DFT results

compound, space group, system, theory, remark, result
NH2/NbSi2(10-12) adlayer system with Si termination, -, 1.53 nm² cell, optB88-vdW//rev-vdW-DF2, "not checked against measurements; the surface itself rearranges; may be far too high, as forms that rebuild the surface were set aside", "mean formation energy per adsorbate (15.6 per nm², against NH3(g) and H2(g)) -0.23 eV"
"Si(111), with one H on each top Si atom", -, "C atom (in C5H3F6O2; bonded to H and 2 C) of reacted hexafluoroacetylacetone (enol) (turned into C5H3F6O2 (with H from the slab, on Si)), coverage 0.87 per nm²", r2SCAN on r2SCAN+rVV10 geometries, other products may be lower, "Bader charge of C (ground state) 0.19 e; Bader charge of C (with the core hole, counting its charge) -1.20 e; adsorbate's gain of Bader electrons with the core hole (which overstates the charge transfer) 0.11"
Mo(321) with adsorbed CCHCHCHO, -, -, RPBE//rev-vdW-DF2, the same calculation in rev-vdW-DF2 missed its lab check, "formation energy (against CH4(g), H2O(g) and H2(g)) 4.34 eV"
a free-standing (101) film of 8 cation layers cut from polar orthorhombic (Pca21) Hf0.5Zr0.5O2, -, "polar axis c, Hf and Zr in alternate planes, at +1.5% biaxial strain, bare", PBEsol on r2SCAN+rVV10 geometries, not checked against measurements; it may have no barrier to the lower form; only metastable, vacuum level at the polarization's positive face minus that at its negative face -1.51 eV
initially bare amorphous-phase HfO2 with 10.0 × 10¹⁴ S atoms/cm² incorporated in place of O, -, "reaction O(surface) + 1/2 S2(g) → S(surface) + 1/2 O2(g), 1.20 nm² cell", HSE06//r2SCAN+rVV10, "not checked against measurements; a rebuilt layer, which a real surface needn't reach; one patch of a glass that a learned potential made; the slab may be too thin", mean reaction energy (from zero up to this coverage) 2.14 eV
Mo2N, I41/amd, "randomly placed Mo vacancies, 12.0 per 100 lattice sites, or 18% of the Mo sites, atoms at rest, averaged over directions", LDA + Kubo-Greenwood on PBEsol geometries, "not checked against measurements; the perfect host distorts too; even the perfect host changes shape in PBEsol, so it may not keep this structure", residual resistivity 170 μΩ cm; residual resistivity per defect concentration 14 μΩ cm per % of sites
(001) silicon with HfO2 over an interlayer of SiO2, -, O atom (bonded to 2 Si at 1.59 to 1.67 Å with an angle of 139°; 3.5 Å from the defect's centre; 0.8 Å into the amorphous SiO2 from the Si/SiO2 interface at the channel's lower face) at a Si dangling bond (backed by three Si) (charge -1; 0.4 Å into the Si from the Si/SiO2 interface at the channel's lower face) in a stack, r2SCAN ΔSCF on HSE06 geometries, atoms' shifts narrowly missed their lab check; one small model of the interface, core-level O 1s binding-energy shift (relative to the same atom without the defect) -0.47 eV
clean Ru(0001) surface, -, "surface Ru atom (bonded to 9 Ru, and to Ga of the adsorbate; level with the adsorbate-free surface's top heavy atom; one of 3 alike) beside reacted GaCl3 (split into ClGa (on Ru) and 2 × Cl (on Ru)), coverage 0.99 per nm²", r2SCAN+rVV10, other products may be lower, shortest bond length Ru-Ru 2.58 Å; longest bond length Ru-Ru 2.77 Å; bond length Ru-Ga (to the adsorbate) 2.53 Å
gaseous GaMe2(OAc), -, name: (acetato)dimethylgallium, B2GP-PLYP-D3(BJ)//ωB97X-D3(BJ), not checked against measurements, vertical ionization energy 9.89 eV; adiabatic ionization energy 8.92 eV
aqueous oxidation of the Si-Si bond of SiH(GeH3)2-SiH3 (a cluster model of SiGe) by HO2⁻, -, "3 further explicit waters, etchant at 1 mol/L, multistep oxidation", ωB97M-V/SMD//B3LYP-D4, this method missed its lab check, "Gibbs energy barrier at 25 °C (largest rise from the reactants or any minimum reached first) 55.6 kJ/mol; log10 of the Eyring rate per bond in s⁻¹ (25 °C, 1 mol/L of etchant) 3.0; log10 of the second-order Eyring rate constant per bond in L mol⁻¹ s⁻¹ (25 °C, dilute limit) 3.0"
gaseous GeH3Br⁻, -, "doublet, anion of: bromogermane", ωB97X-D3(BJ), -, highest Hirshfeld spin population on one H atom 0.11; Hirshfeld spin population on the Br atom 0.24
W(110) + (2×1)-O(3-fold hollow) at θ = 1/2, -, "reaction Hf(NEtMe)4 → Hf(NEtMe)3* + NEtMe* (Hf(NEtMe)4 = tetrakis(ethylmethylamido)hafnium), 1.13 nm² cell", optB88-vdW//r2SCAN+rVV10, not checked against measurements, reaction energy (from the separated reactants to the adsorbed products) -3.19 eV
the Y vacancy on Al-terminated D019 Al3Y(10-11), -, "ideal cut, lowest-energy termination", RPBE, not checked against measurements; its lowest form is Al vacancy plus Al on Y's site; this ideal face wouldn't be stable in equilibrium, "effective formation energy (against the bulk, stoichiometric crystal at 300 °C) 0.42 eV"
monoclinic ZrO2, P21/c, "Cr on Zr's site, net spin 1 μB at charge +1 and 2 μB at charge 0", DD-r2SCAN, such values missed their lab check, "relaxation energy (charge +1, from the geometry of charge 0) 1.09 eV; Huang Rhys factor (charge +1, from the geometry of charge 0) 27; effective phonon energy (charge +1, along the +1/0 configuration coordinate) 35 meV; relaxation energy (charge 0, from the geometry of charge +1) 1.31 eV; Huang Rhys factor (charge 0, from the geometry of charge +1) 35; effective phonon energy (charge 0, along the +1/0 configuration coordinate) 33 meV"
FeSi-type GaPt, -, r2SCAN structure, LAK + Boltzmann transport with a constant mean free path, the same calculation in r2SCAN missed its lab check, ordinary weak-field Hall coefficient at 295 K (negative if electron-like) 13.7 ×10⁻¹⁰ m³/C
atomic F on H/Ge(111) with a single H bonded to each top Ge atom, -, coverage 0.80 per nm², r2SCAN+rVV10, "not checked against measurements; a self-trapped state could be lower; the gap nearly closes, so it's sensitive to the cell and method; at best metastable, as a reacted form is lower in r2SCAN+rVV10", adsorption energy (negative if bound) -2.88 eV; adsorption energy (against half a free F2 molecule) -2.02 eV